Calculated properties

With DD-PBE0 on HSE06 geometries, we obtain for the complex formed by a Ge vacancy and Sb at a substitutional site (V_Ge–Sb_Ge) in germanium (at the measured lattice, charge -2, spin 1/2, about Cs symmetry, nucleus: Ge with 4 Ge at 2.46 to 2.53 Å, 2.53 Å from the atom with the most spin, mean of 2 alike) (remark: probably depends on the cell's size; the isotropic part lacks core polarization) a ⁷³Ge Fermi contact hyperfine interaction of -17.9 MHz and a ⁷³Ge dipolar hyperfine constant T (A∥ = a_iso + 2T) of -2.83 MHz. With hybrid DFT (HSE06), we obtain for the complex formed by a substitutional Y impurity at the Ge site and a substitutional N impurity at the O site (Y_Ge–N_O) in α-quartz germanium oxide (#152) (charge 0, spin 1, about C1 symmetry, nucleus: Ge with 3 O at 1.74 Å and 1 N at 1.87 Å, 1.87 Å from the atom with the most spin) (remark: the isotropic part lacks core polarization) a ⁷³Ge Fermi contact hyperfine interaction of 21.3 MHz and a ⁷³Ge dipolar hyperfine constant T (A∥ = a_iso + 2T) of 0.60 MHz.